Calculated properties

LAK on r2SCAN geometries gives an O vacancy (charge +1; the missing O was bonded to 1 In, 1 Ga and 1 Zn; nearest metals In at 2.0 Å, Zn at 2.0 Å, Ga at 2.6 Å, Ga at 3.2 Å and In at 3.8 Å) in a-InGaZnO4 (cooling rate 3 K/ps) (remark: not checked against measurements; a learned potential made the glass; it may ionize in a larger cell; this form is never the stable one in HSE06) a standard deviation of the whole ESR pattern from In, Ga and H hyperfine splittings of 535.8 mT, a standard deviation of the whole ESR pattern from In, Ga and H hyperfine splittings (without the nucleus that adds most) of 19.0 mT and a participation ratio of the spin (as a share of a cell of about 170 atoms) of 0.032.